* Al2TaTi3N2 [No. 156]: mBEEF electronic density of states near the Fermi level (within about 0.4 eV) 0.404 states/eV per atom
* Ga2MgAg2Y2 [No. 12]: SG4 atomic volume 20.6 Å3/atom
* SrBaGeSe4 [No. 11]: DD-RSH-CAM computed largest energy gap near the Fermi level 3.043 eV, computed highest occupied to lowest unoccupied eigenvalue gap 3.043 eV
* Sn4Pb4Se2Te3S3 [No. 12]: PBEsol atomic volume 28.2 Å3/atom